First-principles data

- InGaZnO4 in the amorphous state, In atom (neighbours O at 2.09, 2.09, 2.11, 2.15 and 2.29 Å; nearest metal Zn at 3.10 Å; 4.93 Å from the defect) at an O vacancy holding one H (charge 0; as H on metal; the missing O was bonded to 3 In; nearest metals In at 2.0 Å, In at 2.2 Å, In at 2.3 Å, Zn at 3.1 Å and In at 3.1 Å): r²SCAN (remark: not checked against measurements; a learned potential made the glass; the structure isn't a minimum in HSE06; it may ionize in a larger cell; this method's Ga and In couplings were 30 to 70% too small in two measured radicals; the isotropic part lacks core polarization; this form is never the stable one in HSE06) ¹¹⁵In hyperfine tensor average (Axx + Ayy + Azz)/3 100 MHz, ¹¹⁵In hyperfine interaction along the principal axis of weakest coupling 99.0 MHz, intermediate-magnitude principal value of the ¹¹⁵In hyperfine tensor 99.0 MHz, largest-magnitude eigenvalue of the In-115 hyperfine matrix 102 MHz
- amorphous indium zinc oxide with an atomic In:Zn ratio of 5:1, In atom (neighbours O at 2.13, 2.16, 2.21, 2.22, 2.25 and 2.29 Å; nearest metal Zn at 3.09 Å; 4.9 Å from the defect) at an O vacancy with one H 2.3 Å away (charge 0; as H on metal; the missing O was bonded to 3 In; the metals nearest to the vacant site are In at 1.9 Å, In at 2.1 Å, In at 2.2 Å, In at 2.9 Å and In at 3.3 Å): HSE06 on r²SCAN geometries (remark: not checked against measurements; a learned potential made the glass; it may ionize in a larger cell; this method's Ga and In couplings were 30 to 70% too small in two measured radicals; the isotropic part lacks core polarization; this form is never the stable one in HSE06) ¹¹⁵In hyperfine tensor average (Axx + Ayy + Azz)/3 92.1 MHz, ¹¹⁵In hyperfine interaction along the principal axis of weakest coupling 89.4 MHz, intermediate-magnitude principal value of the ¹¹⁵In hyperfine tensor 89.7 MHz, largest-magnitude eigenvalue of the In-115 hyperfine matrix 97.3 MHz
- amorphous In-Ga-Zn oxide (In:Ga:Zn = 4:2:3), In atom (neighbours O at 2.04, 2.10 and 2.12 Å; nearest metal Ga at 3.12 Å; 1.94 Å from the defect) with the most spin in its sphere at an O vacancy holding one H (charge 0; as H on metal; the missing O was bonded to 2 In and 2 Zn; nearest metals In at 1.9 Å, Zn at 2.2 Å, In at 2.3 Å, Zn at 2.3 Å and In at 3.3 Å): HSE06 on r²SCAN geometries (remark: not checked against measurements; a learned potential made the glass; this method's Ga and In couplings were 30 to 70% too small in two measured radicals; the isotropic part lacks core polarization; this form is never the stable one in HSE06) ¹¹⁵In hyperfine tensor average (Axx + Ayy + Azz)/3 3644 MHz, ¹¹⁵In hyperfine interaction along the principal axis of weakest coupling 3552 MHz, intermediate-magnitude principal value of the ¹¹⁵In hyperfine tensor 3553 MHz, largest-magnitude eigenvalue of the In-115 hyperfine matrix 3825 MHz
- amorphous mixed oxide of indium, gallium and zinc in the atomic proportions 2:1:1, In atom (neighbours O at 2.15, 2.15, 2.16, 2.27 and 2.32 Å; nearest metal Ga at 3.07 Å; 2.19 Å from the defect) with the most spin in its sphere at an O vacancy with one H 2.0 Å away (charge 0; as H on metal; the missing O was bonded to 2 In and 2 Zn; the metals nearest to the vacant site are In at 2.1 Å, In at 2.2 Å, Zn at 2.2 Å, Zn at 2.4 Å and Zn at 3.4 Å): LAK on r²SCAN geometries (remark: not checked against measurements; a learned potential made the glass; it may ionize in a larger cell; the isotropic part lacks core polarization; this form is never the stable one in HSE06) ¹¹⁵In hyperfine tensor average (Axx + Ayy + Azz)/3 2092 MHz, ¹¹⁵In hyperfine interaction along the principal axis of weakest coupling 2042 MHz, intermediate-magnitude principal value of the ¹¹⁵In hyperfine tensor 2043 MHz, largest-magnitude eigenvalue of the In-115 hyperfine matrix 2190 MHz